Simulation summary

Crystal	Space group	System	Theory	Remark	Surface energy [J/m2]	observed
orthorhombic TiMoN2	Pnma	(011)-oriented surface	r2SCAN	-	1.84	-
La2IrPd3Ge4	P4mm	(101) surface	r2SCAN	-	1.25	-
tetragonal Zr2N	P4_2/mnm	(310)-oriented surface	r2SCAN	-	2.19	-
hcp copper	P6_3/mmc	(10-11)-oriented surface	r2SCAN+rVV10	-	1.97	Cu (Fm-3m): mean surface energy = 1.7 J/m² (approximate, solid-vapour)
beta-Nb2C	P-31m	(2-1-12) surface	r2SCAN	-	3.02	-
rhombohedral Sm2Co15Ga2	R-3m	(10-10)-oriented surface	r2SCAN	-	1.96	-
triclinic Ag2CuSbO4	P1	(100)-oriented surface	r2SCAN	-	0.48	-
triclinic Bi(N3)3 (bismuth triazide)	P-1	(111)-oriented surface	r2SCAN+rVV10	-	0.32	-
monoclinic Ca3CdTi8F40	Cm	(100)-oriented surface	r2SCAN	-	0.18	-
Sm2Te3	Immm	(103) surface	r2SCAN+rVV10	-	0.53	-
tetragonal FeAl3 (iron trialuminide)	P4_2/mnm	(212)-oriented surface, without spin polarization	r2SCAN+rVV10	may be polar	2.13	-
Hf15RuO32	P1	(100) surface	r2SCAN	-	1.87	-
cubic Ti2Ni	Fd-3m	(331)-oriented surface	r2SCAN	-	2.24	-
rhombohedral Nb2Be17	R-3m	(12-32)-oriented surface	r2SCAN	-	2.77	-
MnCo3Ge2	P-3m1	(10-13) surface	r2SCAN	-	1.62	-
cubic Mg3NF3	Pm-3m	(310)-oriented surface	r2SCAN	-	1.25	-
monoclinic SiC6P2H18Cl4	P2_1/c	(001)-oriented surface	r2SCAN+rVV10	-	0.12	-
Cu3Au-type Zr3In	-	(110)-oriented surface	r2SCAN	-	1.86	-
tetragonal CeAsO	I4/mmm	(100)-oriented surface	r2SCAN	perhaps lowered by a distortion	0.70	-
tetragonal CuHg2InSe4	I-42m	(001)-oriented surface	r2SCAN+rVV10	-	0.33	-
monoclinic Sr2BeO3	C2/c	(102)-oriented surface	r2SCAN+rVV10	-	0.90	-
Te5O4F22	I41/a	(112) surface	r2SCAN+rVV10	-	0.13	-
double perovskite strontium copper tellurate	-	(112)-oriented surface	r2SCAN	-	1.11	-
Y7GaCr8Te8O48	P-1	(01-1) surface	r2SCAN+U	may be polar	1.28	-
CuInAl4S8	F-43m	(210) surface	r2SCAN	-	0.56	-
hexagonal TaVB4	P6/mmm	(10-13)-oriented surface	r2SCAN+rVV10	-	2.67	-
tetragonal ScZrSn	P4/nmm	(001)-oriented surface	r2SCAN	-	0.79	-
orthorhombic K4SnSe4	Pnma	(010)-oriented surface	r2SCAN+rVV10	-	0.34	-
L12 NbZn3	Pm-3m	(110)-oriented surface	PBEsol	-	2.23	-
monoclinic AgBO2 (silver metaborate)	Cc	(130)-oriented surface	r2SCAN	may be polar	0.57	-
orthorhombic K2ZnSe2	Ibam	(010)-oriented surface	r2SCAN+rVV10	-	0.27	-
L11 PdPt	R-3m	(02-21)-oriented surface	r2SCAN	-	1.82	-